Calculated properties

Task: estimate the ωB97X-D3(BJ) result for gaseous TeMe(OtBu)⁺ (doublet, cation of: (tert-butoxo)(methyl)tellurium).
Answer: Hirshfeld atomic charge of Te 0.71 e, q_Hirshfeld(CH₃) 0.15 e, Hirshfeld partial charge of the tert-butoxo ligand 0.14 e, unpaired spin population on tellurium from Hirshfeld analysis 0.75, CH3 spin population (Hirshfeld) 0.04 and net spin population on the t-butoxy moiety from Hirshfeld partitioning 0.21

Q: What does ωB97X-D3(BJ) give for gaseous TeCl(NEt2)⁺ (doublet, cation of: chloro(diethylamido)tellurium) (remark: the ion is at best metastable)?
A: The Hirshfeld atomic charge of Te is 0.59 e, the Hirshfeld atomic charge of Cl is 0.01 e, the q_Hirshfeld(NEt2) is 0.41 e, the unpaired spin population on tellurium from Hirshfeld analysis is 0.43, the unpaired spin population on chlorine from Hirshfeld analysis is 0.05 and the NEt2 Hirshfeld spin population is 0.52.